{"compound": "Bi2Te2Se", "system": "sheet, ε_biax = +2.4% in plane", "method": "PBE+D3", "calculated minimum vertical band gap [eV]": 1.106}
{"compound": "SnSSe", "system": "sheet", "method": "GGA-PBE", "calculated minimum vertical band gap [eV]": 0.919}
{"compound": "tetragonal PbTiO3", "space_group": "No. 99", "system": "(110) biaxial strain, ε = +2%", "method": "GW (G0W0 from PBE)", "calculated minimum vertical band gap [eV]": 4.027}
{"compound": "cubic Al3InN4", "space_group": "No. 215", "system": "at p = 3 GPa", "method": "PBE+D4", "calculated minimum vertical band gap [eV]": 2.625}
{"compound": "thortveitite (Sc2Si2O7)", "space_group": "No. 12", "system": "(001) biaxial strain, ε = +3%", "method": "GGA-PBEsol", "calculated minimum vertical band gap [eV]": 4.382}
{"compound": "trigonal SnGeSe4", "space_group": "No. 164", "method": "MS2", "calculated minimum vertical band gap [eV]": 0.662}
{"compound": "tetragonal NaGaF4", "space_group": "No. 119", "method": "HSE06@PBE", "calculated minimum vertical band gap [eV]": 6.893}
{"compound": "cubic Ba3WS6", "space_group": "No. 225", "method": "HSEsol", "calculated minimum vertical band gap [eV]": 0.660}
{"compound": "rutile GeO2", "space_group": "P42/mnm", "experiment": "band gap = 4.6 eV (rutile)", "method": "GW (G0W0 from PBEsol)", "calculated minimum vertical band gap [eV]": 3.666}
{"compound": "tetragonal KScTi2O6", "space_group": "No. 123", "method": "AM05", "calculated minimum vertical band gap [eV]": 2.042}
{"compound": "willemite-II Si3N4", "space_group": "I-43d", "system": "at 2 GPa", "experiment": "Si3N4 (c (cubic), Fd-3m) at ambient pressure: band gap = 4.8 eV", "method": "PBE0@PBE", "calculated minimum vertical band gap [eV]": 6.465}
{"compound": "Bi2Te2S", "system": "sheet, ε_biax = +1% in plane", "method": "PBE0@PBE", "calculated minimum vertical band gap [eV]": 2.290}